Computed values

Formula & Space group & Case & Theory & Remark & A$_{iso}$(⁸⁹Y) [MHz] & Y-89 axial HFCC b (A∥ = a$_{iso}$ + 2b) [MHz] \\
\hline
cubic Y2O3 & Ia-3 & Zr on Y's site, charge 0, spin 1/2, on the Y site with 6 O at a mean 2.28 Å, about C3 symmetry, nucleus: Y with 6 O at 2.24 to 2.34 Å, 3.81 Å from the atom with the most spin, mean of 3 alike & PBEsol on HSE06 geometries & hardly checked against measurements for such a metal; the isotropic part lacks core polarization & -4.71 & -1.16 \\